Calculated properties

## Ga$_{2}$In$_{2}$P$_{3}$As (Cmm2, no. 35)
PET-OMat-S+D3(BJ) (machine-learned potential) results
Debye temperature from elastic wave velocities: 315.6 K

## Ag$_{4}$Au$_{2}$Cu (Immm, no. 71)
PET-OMat-S (machine-learned potential) results
Debye temperature from elastic wave velocities: 166.4 K